Simulation summary

1. 4H-SiC [P6_3mc], defect pair of a Si-on-C antisite defect and a vanadium-for-Si substitution, 4H polytype, charge +2, spin 1/2, on the hexagonal site of C and the hexagonal site of Si, about Cs symmetry, nucleus: V with 4 C at 2.14 to 2.39 Å and 6 Si at 2.17 to 2.64 Å, part of the defect and with the most spin: PBEsol on HSE06 geometries (remark: not checked against measurements) quadrupole coupling constant e²qQ/h for ⁵¹V -4.93 MHz